| Crystal | Space group | System | expt. | Functional | Remark | Result |
|---|---|---|---|---|---|---|
| SnFeLaCaO₆ | Pc, monoclinic | - | - | r2SCAN meta-GGA | not the ground state | lattice parameter a 5.548 Å; length of lattice vector b 5.659 Å; lattice parameter c 9.643 Å |
| Sn₂PbS₂Se | Cmc2₁, orthorhombic | - | - | DFT (PBEsol) | - | lattice parameter a 17.57 Å; length of lattice vector b 5.972 Å; lattice parameter c 5.944 Å; crystallographic density Dx 6.258 g/cm³; mean nearest-neighbor separation 2.776 Å; shortest interatomic distance d_min 2.700 Å |
| WPt2 | Immm | - | - | r2SCAN meta-GGA | - | lattice parameter a 2.773 Å; length of lattice vector b 3.954 Å; lattice parameter c 8.301 Å |
| Ca2IrCuN | P4/mmm | Sb substituting for Ir, 1 in 6 | - | r2SCAN meta-GGA | - | lattice parameter a 4.965 Å; lattice parameter c 3.864 Å; average nearest-neighbor distance at the 2-coordinate dopant site 2.208 Å; volumetric strain based on volume per atom 2.365 % |
| Fe₂Sr₃O₇ | I4/mmm, tetragonal | - | a = 3.864, c = 20.146 Å (Ruddlesden-Popper n=2) | r2SCAN meta-GGA | - | lattice parameter a 3.830 Å; lattice parameter c 20.11 Å |
| Ta₂TiGe₃Si₃ | C2, monoclinic | Hf_Ta, 25% Hf | - | r2SCAN meta-GGA | - | lattice parameter a 4.867 Å; length of lattice vector b 8.467 Å; lattice parameter c 6.701 Å; average nearest-neighbor distance at the 10-coordinate dopant site 2.766 Å; volumetric strain based on volume per atom 1.697 % |
| Al₂GaZr | P4/mmm, tetragonal | Sc_Zr, 1 in 8 | - | r2SCAN meta-GGA | - | lattice parameter a 4.068 Å; lattice parameter c 4.088 Å; average nearest-neighbor distance at the 12-coordinate dopant site 2.866 Å; volumetric strain based on volume per atom -0.118 % |
| Rh₄LaSr₂Sb₃ | C222, orthorhombic | Co_Rh (site 1 of 3), 1 in 12 | - | DFT (PBEsol) | - | lattice parameter a 6.417 Å; length of lattice vector b 6.427 Å; lattice parameter c 10.93 Å; average nearest-neighbor distance at the 4-coordinate dopant site 2.555 Å; volumetric strain based on volume per atom -0.458 % |
| Ga₂In₃Te₅ | C2/m, monoclinic | Fe_Ga, 1 in 6 | - | DFT (PBEsol) | - | lattice parameter a 7.298 Å; length of lattice vector b 4.216 Å; lattice parameter c 17.64 Å; average nearest-neighbor distance at the 6-coordinate dopant site 2.696 Å; volumetric strain based on volume per atom -1.490 % |
| LaCoNi | P-6m2 | Zn substituting for Co, 1 in 8 | - | r2SCAN meta-GGA | - | lattice parameter a 4.039 Å; lattice parameter c 4.197 Å; average nearest-neighbor distance at the 3-coordinate dopant site 2.408 Å; volumetric strain based on volume per atom 5.742 % |
| NbS3-I | P-1 | Pb substituting for Nb (site 1 of 2), 1 in 8 | - | r2SCAN+D3(BJ) | - | lattice parameter a 5.011 Å; length of lattice vector b 7.024 Å; lattice parameter c 9.096 Å; average nearest-neighbor distance at the 8-coordinate dopant site 2.849 Å; volumetric strain based on volume per atom 4.153 % |
| hP12-tungsten diboride | P6₃/mmc, hexagonal | Y_W, 6.25% Y | - | r2SCAN meta-GGA | - | lattice parameter a 3.021 Å; lattice parameter c 14.12 Å; average nearest-neighbor distance at the 10-coordinate dopant site 2.444 Å; volumetric strain based on volume per atom 1.807 % |
| lanthanum tantalate | Cmc2₁, orthorhombic | Rh_Ta, 1 in 4 | - | DFT (PBEsol) | - | lattice parameter a 3.906 Å; length of lattice vector b 14.54 Å; lattice parameter c 5.554 Å; average nearest-neighbor distance at the 6-coordinate dopant site 1.957 Å; volumetric strain based on volume per atom -2.661 % |
| TaMoCo3Al7 | P1 | Si substituting for Al (next to 10 Al, 1 Mo and 1 Ta), 1 in 21 | - | r2SCAN meta-GGA | - | lattice parameter a 4.829 Å; length of lattice vector b 4.844 Å; lattice parameter c 8.711 Å; average nearest-neighbor distance at the 12-coordinate dopant site 2.810 Å; volumetric strain based on volume per atom -0.515 % |
| ZrSc₂BaO₆ | Pmn2₁, orthorhombic | Y_Ba, 1 in 4 | - | r2SCAN meta-GGA | - | lattice parameter a 7.928 Å; length of lattice vector b 5.787 Å; lattice parameter c 5.536 Å; average nearest-neighbor distance at the 8-coordinate dopant site 2.489 Å; volumetric strain based on volume per atom -1.814 % |
| wurtzite beryllium oxide | P6₃mc, hexagonal | Ru_Be, 12.5% Ru | - | r2SCAN meta-GGA | - | lattice parameter a 2.733 Å; lattice parameter c 4.690 Å; average nearest-neighbor distance at the 4-coordinate dopant site 2.047 Å; volumetric strain based on volume per atom 9.365 % |